Computed values

PBE0-D3(BJ) gives the gas-phase reaction GeCl(NMe2)3 → Ge(NMe2)3 + Cl a length of the Ge-Cl bond to the dissociating ligand before dissociation of 2.191 Å, an overall Wiberg-Mayer bond order between the leaving ligand and the rest of the complex of 0.76, a compliance-based force constant of the bond that breaks of 192 N/m, a total Bader charge of the departing ligand in the reactant complex of -0.61 e and an electronic bond dissociation energy without fragment relaxation of 432 kJ/mol.

PBE0-D3(BJ) gives the gas-phase reaction GeCl3(OiPr) → GeCl2(OiPr) + Cl a length of the Ge-Cl bond to the dissociating ligand before dissociation of 2.126 Å, an overall Wiberg-Mayer bond order between the leaving ligand and the rest of the complex of 0.87, a compliance-based force constant of the bond that breaks of 259 N/m, a total Bader charge of the departing ligand in the reactant complex of -0.53 e and an electronic bond dissociation energy without fragment relaxation of 385 kJ/mol.

PBE0-D3(BJ) predicts that the gas-phase reaction GeCl3(OMe) → GeCl2(OMe) + Cl has a length of the Ge-Cl bond to the dissociating ligand before dissociation of 2.124 Å, an overall Wiberg-Mayer bond order between the leaving ligand and the rest of the complex of 0.87, a compliance-based force constant of the bond that breaks of 262 N/m, a total Bader charge of the departing ligand in the reactant complex of -0.52 e and an electronic bond dissociation energy without fragment relaxation of 384 kJ/mol.